DFT results

Calculations on Ni₄CoFe₃ (space group #123) with OFR2 yield a D(E) averaged from about 0.2 eV below to about 0.2 eV above E_F of 0.648 states/eV per atom, a DOS spin polarization near E_F of -48.70 % and a largest atomic spin magnetic moment of 2.665 μB. Calculations on Cu₂Hf (space group #139) with DFT (PBEsol) yield a D(E) averaged from about 0.2 eV below to about 0.2 eV above E_F of 0.480 states/eV per atom and a Fermi-surface average of v_F of 2.667 10⁵ m/s.